{"formula": "MgLa₂MoO₆", "sg": "R3̄, #148", "xc": "r2SCAN", "mass density [g/cm³]": 6.545, "mean nearest-neighbour distance [angstrom]": 2.100, "unit-cell parameter a [angstrom]": 5.679, "unit-cell parameter c [angstrom]": 13.46, "average Mo-site bond length (6 nearest neighbors) [angstrom]": 2.024}
{"formula": "GdFeGe₂", "sg": "Cmcm, #63", "xc": "PBEsol", "mass density [g/cm³]": 8.441, "mean nearest-neighbour distance [angstrom]": 2.487, "unit-cell parameter a [angstrom]": 4.126, "length of lattice vector b [angstrom]": 16.52, "unit-cell parameter c [angstrom]": 4.138, "average Gd-site bond length (15 nearest neighbors) [angstrom]": 3.166}
{"formula": "Cu₂ZnTiTe₄", "sg": "Aem2, #39", "xc": "r2SCAN", "mass density [g/cm³]": 5.648, "mean nearest-neighbour distance [angstrom]": 2.573, "unit-cell parameter a [angstrom]": 8.520, "length of lattice vector b [angstrom]": 8.500, "unit-cell parameter c [angstrom]": 12.19, "average Ti-site bond length (4 nearest neighbors) [angstrom]": 2.659}
{"formula": "WCo₂Al₃", "sg": "P4/mmm, #123", "xc": "r2SCAN", "mass density [g/cm³]": 8.432, "mean nearest-neighbour distance [angstrom]": 2.486, "unit-cell parameter a [angstrom]": 2.770, "average W-site bond length (12 nearest neighbors) [angstrom]": 2.797}